Calculated properties

Calculations on the point defect Y_Si in beta-Si3N4 (lowest-energy configuration for each charge state) with HSE (remark: not checked against measurements) yield a (+/0) level relative to the valence band maximum of 0.39 eV, a pressure coefficient of ε(+1/0) − EV of 57 meV/GPa and a pressure dependence of the (+1/0) level depth below EC, d(EC − ET)/dP of -43 meV/GPa.
Calculations on the point defect Te_O in beta-Ga2O3 (C2/m) (O site with Ga coordination number 3 and average bond distance 1.91 Å, supercell moment 1 μB for charge +1, 0 μB for charge 0) with r²SCAN (remark: one charge is never the lowest (negative U); this method missed its lab check) yield a (+/0) level relative to the valence band maximum of 1.37 eV and a (+/0) level's depth below the conduction band minimum of 1.65 eV.